Simulation summary

orthorhombic strontium thioindate (SrIn₂S₄) in Fddd by DFT-HSE06 -> magnetization M 0.00 μB/atom
rhombohedral Cu₅Zn₂Al₅ in R3̄m by DFT-r2SCAN -> magnetization M 0.00 μB/atom
trigonal B₂₂P₃SeS₃ in P3̄m1 by DFT-r2SCAN -> magnetization M 0.00 μB/atom
hexagonal LiVMoN₃ in P6₃mc by DFT-r2SCAN (remark: the magnetic order is undecided) -> magnetization M 0.00 μB/atom
HgHfV2O8 in P-1 by r2SCAN+U -> magnetization M 0.00 μB/atom
monoclinic CsHgGaSe₃ in C2/c by DFT-r2SCAN -> magnetization M 0.00 μB/atom
tetragonal W₅Pd₂Si₁₀Bi₂ in I4/mmm by DFT-r2SCAN -> magnetization M 0.00 μB/atom
monoclinic tricalcium divanadate (Ca₃V₂O₈) in C2/m by r2SCAN+rVV10 -> magnetization M 0.00 μB/atom
rhombohedral MgAs₂Br₂ in R3̄m by rev-vdW-DF2 -> magnetization M 0.00 μB/atom
cubic ordered In₀.₂₅Al₀.₇₅As in P4̄3m by DFT-HSE06 -> magnetization M 0.00 μB/atom
Pd2Al in Fm-3m by DFT-PBEsol -> magnetization M 0.00 μB/atom
C20H56Br in Cmm2 by r2SCAN+rVV10 -> magnetization M 0.00 μB/atom
tetragonal Ti₄VC₅ in I4/m by DFT-r2SCAN -> magnetization M 0.00 μB/atom
rhombohedral Ac₄SbS₃ in R3̄m by DFT-r2SCAN -> magnetization M 0.00 μB/atom
trigonal CaBi₂O₆ in P3̄1m by r2SCAN+rVV10 -> magnetization M 0.00 μB/atom
monoclinic terbium orthoniobate (TbNbO₄) in C2/c by DFT-r2SCAN (remark: 4f moments left out) -> magnetization M 0.00 μB/atom
Ge4Te5 in P-3m1 by r2SCAN+D4 -> magnetization M 0.00 μB/atom
Ta2WCN2 in P3m1 by DFT-r2SCAN -> magnetization M 0.00 μB/atom
orthorhombic Ac₃C₄ in Cmmm by DFT-r2SCAN -> magnetization M 0.00 μB/atom
tetragonal Nd₂LuGa₅O₁₂ in I4₁22 by DFT-r2SCAN (remark: 4f moments left out) -> magnetization M 0.00 μB/atom
cubic TiPtSb in F4̄3m by DFT (LDA) -> magnetization M 0.29 μB/atom
trigonal ScAsS in P3m1 by DFT-PBEsol -> magnetization M 0.00 μB/atom
rhombohedral YRh(BO₃)₂ in R32 by DFT-r2SCAN -> magnetization M 0.00 μB/atom
InTiNbO6 in P42nm by DFT-r2SCAN -> magnetization M 0.00 μB/atom